Simulation summary

β-Si3N4 (0001) facet functionalized with NH2 at 6.0/nm² and NH at 6.0/nm², surface N atom (bonded to H and Si, and to Si of the adsorbate; donating an H bond to N; level with the adsorbate-free surface's top heavy atom) beside the adsorbed product of the step N-SiCl3* + NH3 → N-SiCl2(NH2)* + HCl (earlier: SiCl4 binds at N-H and loses Cl as HCl), adsorbate coverage of 0.67 per nm²
functional: HSE06 ΔSCF on r2SCAN+rVV10 geometries
remark: its lab check passed, but had no case like this; the product may have lower forms
BE(N 1s) relative to E_vac of the surface prior to adsorption (single-line experimental calibration): 401.50 eV
ΔEB(N 1s) relative to the substrate line: 1.06 eV

rhodium metal [Fm-3m, cubic], As_Rh at the (111) intrinsic stacking fault
functional: r2SCAN meta-GGA
net atomic charge of As from Bader analysis, site nearest the fault plane: 0.12 e
nearest-neighbour distance of As at the site closest to the fault plane: 2.677 Å
Q_Bader(As), far from the fault: 0.12 e
distance between As and its closest neighboring atom, far from the fault: 2.687 Å
relaxation volume Ω_rel in the bulk-like region distant from the fault: 1.0 Å³

4-layer MoSe2 with AbA BcB CaC BcB stacking, site letters run upward through the stack, cations lowercase and anions uppercase
functional: HSE06 on r2SCAN+rVV10 geometries
remark: not checked against measurements
electrostatic potential offset of layer 2 relative to layer 1 (averaged over each layer's atoms, layers labelled from the bottom): -38.8 mV
electrostatic potential offset of layer 3 relative to layer 2 (averaged over each layer's atoms, layers labelled from the bottom): -46.3 mV
electrostatic potential offset of layer 4 relative to layer 3 (averaged over each layer's atoms, layers labelled from the bottom): 36.9 mV

stepped Mo(321) with one Mo atom at a depth of 0.7 Å replaced by Br, off-site relaxation of Br
functional: rev-vdW-DF2
h_Br above the clean-surface top atomic plane: 1.15 Å
deviation of the bromine atom from the regular lattice position: 2.07 Å
nearest Br–Mo separation: 2.65 Å
net charge on bromine (Bader partitioning): -0.55 e
maximum host-atom displacement: 0.10 Å

second intermediate in the aqueous cleavage of the Si-H bond of SiHF2-H by OH⁻, 3 further explicit waters, etchant at 1 mol/L, associative path; at this point: with the bond broken and a new group on the center
functional: ωB97M-V/SMD//B3LYP-D4
intrinsic atomic orbital partial charge on the central silicon atom: 1.80 e
charge of the departing H atom in the intrinsic atomic orbital basis: -0.64 e
Si-O Wiberg bond order (new bond): 0.86

amorphous 2:1:1 indium-gallium-zinc oxide, O atom (bonded to 1 In, 1 Ga and 2 Zn; 2.26 Å from the defect) at an O vacancy (charge +2; the missing O was bonded to 3 In; nearest metals In at 2.2 Å, In at 2.5 Å, Ga at 2.7 Å, Zn at 2.7 Å and Zn at 2.8 Å)
functional: HSE06 on r2SCAN geometries
remark: such values missed their lab check; a learned potential made the glass; includes a lasting rearrangement of the glass; the sign means little, as η is near 1
C_Q(¹⁷O): -3.01 MHz

Ge(100)-(2×1) with one Cl on each dimer atom and adsorbed Cl2, molecular adsorbate, areal density 0.78 nm⁻²
functional: HSE06-D3//r2SCAN+rVV10
remark: not checked against measurements; at best metastable, as a reacted form is lower in r2SCAN+rVV10
electronic adsorption energy ΔE_ads, exothermic negative: -0.20 eV

electron-induced cleavage of a free CH2FCH2 molecule into neutral CH2F, the CH2⁺ fragment ion and 2 outgoing electrons, parent molecule: 2-fluoroethyl radical
functional: CCSD(T)//ωB97X-D3(BJ)
remark: not checked against measurements
0 K thermochemical threshold energy: 14.59 eV

low-density a-InGaZnO4 model with ρ = 5.24 g·cm⁻³, O atom (neighbours Ga at 1.75 Å (which has 3 O), Zn at 1.98 Å (5 O), Zn at 2.01 Å (4 O); 3.06 Å from the defect) at an O vacancy (charge +2; the missing O was bonded to 2 Ga and 1 Zn; nearest metals Ga at 2.3 Å, Ga at 2.8 Å, Zn at 3.4 Å and In at 4.0 Å)
functional: r2SCAN ΔSCF
remark: not checked against measurements; a learned potential made the glass; without the cell's charged background, about 0.2 eV higher per unit of positive charge
O 1s core-level binding energy shift relative to the O average in the defect-free film: 0.10 eV

amorphous In-Ga-Zn oxide (In:Ga:Zn = 4:2:3), In atom (bonded to 5 O; 3.92 Å from the defect) at an O vacancy (charge 0; the missing O was bonded to 2 In and 2 Zn; nearest metals In at 2.1 Å, Zn at 2.1 Å, Zn at 2.6 Å, In at 3.2 Å and In at 3.5 Å)
functional: r2SCAN meta-GGA
remark: not checked against measurements; a learned potential made the glass; it may ionize in a larger cell; includes a lasting rearrangement of the glass; with the core hole its sign may differ
In 1s binding energy shift without final-state effects, relative to the In average in the defect-free film: 0.04 eV
initial-state indium 1s core-electron binding energy minus that of the same atom without the defect: 0.14 eV

initially bare wurtzite ZnO(10-10), after adsorbing 0.7 HCl per nm², reaction HCl(g) → HCl(surface, split or whole), 1.34 nm² cell
functional: RPA@PBEsol//r2SCAN+rVV10
remark: not checked against measurements
average ΔE of reaction over the coverage range from zero to the present coverage: -2.01 eV

bcc–hcp heterophase boundary joining Ta(110) to Ru(0001), energetically best of 3 small realizations, bottom/top, coincidence cell of 9:11 surface cells, strained by ≤ 0.1%, close-packed directions 5° apart, ≈25% of atoms swapped at random between the two planes in contact
functional: LAK + Landauer transport
remark: the same calculation in r2SCAN missed its lab check on sharp joins of pure metals; the mixing is imposed, and needn't be stable
area-specific resistance: 0.912 fΩ m²
⟨R⟩ for electrons impinging from the bottom Ta lead: 59.4 %
average reflection probability R for electrons incident from the upper Ru side: 61.0 %
G/A (Landauer): 0.6602 ×10¹⁵ S/m²

Si(100) (2×1) surface with two H per dimer, one on each dimer atom, reaction Si-H* + MoCl5 → Si-MoCl4* + HCl (ligand exchange on a hydrogen-ended surface), 1.18 nm² simulation cell
functional: HSE06-D3(BJ)//r2SCAN+rVV10
remark: not checked against measurements
forward reaction barrier from the adsorbed state: 0.63 eV
apparent barrier referenced to separated reactants: -0.33 eV
reverse reaction barrier relative to the adsorbed product state: 0.66 eV
effective energy barrier including the desorption step (largest climb from any state to any later state): 0.63 eV

3C-SiC [F-43m], As on C's site, charge +1, no free-carrier scattering, 1e20 defects/cm³
functional: HSE06 (partly with r2SCAN force constants) + T-matrix and Boltzmann transport
remark: the same calculation in r2SCAN missed its lab check on dopants that give free carriers; the defect's scattering is probably a little low
average rate of phonon scattering by defects at 2 THz from bond-stiffness changes alone: 0.040 ns⁻¹
average rate of phonon scattering by defects at 3 THz from bond-stiffness changes alone: 0.23 ns⁻¹
average rate of phonon scattering by defects at 4 THz from bond-stiffness changes alone: 0.93 ns⁻¹
average rate of phonon scattering by defects at 6 THz from bond-stiffness changes alone: 8.1 ns⁻¹
average rate of phonon scattering by defects at 8 THz from bond-stiffness changes alone: 82 ns⁻¹
average rate of phonon scattering by defects at 12 THz from bond-stiffness changes alone: 61 ns⁻¹

aqueous cleavage of the Hf-O bond of Hf(OH)3-OAl(OH)2(H2O) (a cluster model of doped or mixed HfO2) by HF, pathway with the entering group first bound to the metal, at 1 M etchant with 3 more explicit waters
functional: ωB97M-V/SMD//B3LYP-D4
remark: this method missed its lab check; includes the metal's uptake of water; the metal may hold too few waters; forms with a further bridge, which can be much lower, were left out
electronic energy of the reactant complex relative to the isolated reactants: -142.4 kJ mol⁻¹
ΔE_elec of TS1 (Hf-F formation) vs. separated reactants: -124.2 kJ mol⁻¹
electronic energy change from separated reactants to the intermediate in which the metal has gained a ligand other than water and the bond is still intact: -194.8 kJ mol⁻¹
electronic energy of the second transition state (Hf–O bond breaking) with respect to the isolated reactants: -154.4 kJ mol⁻¹
Eel(product complex) − Eel(separated reactants): -178.5 kJ mol⁻¹

an O vacancy in amorphous In-Ga-Zn oxide (In:Ga:Zn = 10:1:1), 177-atom sample no. 2, Fermi level at the conduction band minimum, against ½O2
functional: HSE06 (relaxed in HSE06)
remark: a learned potential made the glass; not checked against measurements
sum of the lowest formation energy and the long-range migration barrier, charge +2: 2.46 eV

bare W(110) surface, reaction Hf(NMe2)4 → C8H23HfN4* + H* (by C-H scission; Hf(NMe2)4 = tetrakis(dimethylamido)hafnium) at a full inhibitor layer of pyridine (bound by pyridine → C5H4N* + ½ H2; 4.7 per nm²), less one molecule per cell,, 1.48 nm² periodic slab model
functional: r2SCAN+rVV10
remark: the inhibitors move aside, over an unknown barrier
reacting C···H separation at the transition state: 1.66 Å
reacting H···W separation at the transition state: 1.82 Å
reacting C···W separation at the transition state: 2.65 Å

SiClI2 on the Si-terminated (10-12) surface of TaSi2
functional: rev-vdW-DF2
remark: this method missed its lab check
E_f (vs. HCl(g), SiH4(g), HI(g), H2(g)): -3.52 eV

amorphous In-Zn oxide (In:Zn = 1:1), Zn atom (bonded to 4 O; 3.35 Å from the defect) at an O vacancy holding two H (charge 0; as two H on metals; the missing O was bonded to 4 In; nearest metals In at 2.1 Å, In at 2.1 Å, In at 2.3 Å, In at 2.5 Å and In at 3.5 Å)
functional: r2SCAN meta-GGA
remark: not checked against measurements; a learned potential made the glass; includes a lasting rearrangement of the glass; with the core hole its sign may differ
Zn 1s binding energy shift without final-state effects, relative to the Zn average in the defect-free film: -0.09 eV
initial-state zinc 1s core-electron binding energy minus that of the same atom without the defect: 0.00 eV

ZnCl adsorbed on the Ir (111) facet
functional: r2SCAN+rVV10//rev-vdW-DF2
remark: the same calculation in rev-vdW-DF2 missed its lab check
E_f [reference phases: Zn(s), HCl(g), H2(g)]: -1.90 eV

electron-induced cleavage of a free Y(SiH3)3 molecule into neutral Y(SiH3)2, the SiH3⁺ fragment ion and 2 outgoing electrons
functional: CCSD(T)//ωB97X-D3(BJ)
remark: not checked against measurements
0 K thermochemical threshold energy: 10.61 eV

amorphous HfO2 with 6.7 OH per nm², surface Hf atom (bonded to 6 O, and to F of the adsorbate; 3.2 Å below the adsorbate-free surface's top heavy atom; one of 2 alike) beside intact adsorbed HfF4, coverage 0.84 per nm²
functional: r2SCAN+rVV10
remark: one small patch, and a learned potential made the glass
shortest Hf-O bond distance: 2.03 Å
maximum Hf–O bond length: 2.44 Å
Hf–F(ads) bond length: 2.21 Å

copper dialuminide [I4/mcm, tetragonal], He hopping between interstitial positions, at 1 bar He, parallel to [001] (fastest direction), dilute-solution model ignoring compound formation
functional: r2SCAN + harmonic transition-state theory
remark: not checked against measurements
log10 P (permeability in atoms/m/s, T = 100 °C): -23.1
log10 P (permeability in atoms/m/s, T = 400 °C): -5.6
log10 P (permeability in atoms/m/s, T = 800 °C): 2.5

cobalt disilicide [Fm-3m, cubic], Ar-on-Co substitution (Ar_Co)
functional: RPBE
remark: not checked against measurements
formation energy above that of the most favorable Ar site, at the Co-rich extreme where the formation energy of a native defect falls to zero: 0.02 eV
formation energy above that of the most favorable Ar site, at the Si-rich extreme where the formation energy of a native defect falls to zero: 0.00 eV
formation energy above that of the most favorable Ar site, for chemical potentials at the middle of their allowed range: 0.00 eV